Calculated properties

compound & symmetry & functional & remark & excess enthalpy over a mechanical mixture of P31c Bi2O3 and P31c Bi2S3 [meV per atom] \\
\hline
Bi4S3O3 & Cc & MACE-MPA-0 (machine-learned potential) & doubtful: the cell and its end members may not have kept one structure & 34.71 \\